r2SCAN+rVV10 run on Cr(CO)6 adsorbed on Si(100)-(2×1), with one Cl on each dimer atom, coverage 0.85 per nm², intact finished: closest-contact distance between adsorbate O and surface Cl atoms not bonded to each other = 3.32 angstrom
r2SCAN+rVV10 run on Si(OEt)4 adsorbed on chlorinated monoclinic HfO2(-111), with 2.3 terminal Cl and 6.9 bridging Cl per nm², 0.76 intact molecules per nm² finished: closest-contact distance between adsorbate O and surface Cl atoms not bonded to each other = 3.10 angstrom
r2SCAN+rVV10 run on CO(ads) on Si0.5Ge0.5(100)-(2×1)-Cl, with two Cl per dimer, one on each atom, 0.82 intact molecules per nm² (remark: one random arrangement of the alloy) finished: closest-contact distance between adsorbate O and surface Cl atoms not bonded to each other = 3.37 angstrom, largest-magnitude change in C-O bond length on adsorption (signed) = 0.000 angstrom